| Crystal | Space group | Method | Incompressibility [GPa] |
|---|---|---|---|
| SrSbH | R3m, rhombohedral | PBEsol+D3 | 33 |
| K4NiP2S8 | P-1, triclinic | MACE-MPA-0+D3(BJ) (machine-learned potential) | 20 |
| Na2GeBr4 | Cmmm, orthorhombic | PBEsol | 15 |
| Ca5TeSe4 | Immm | PBEsol | 49 |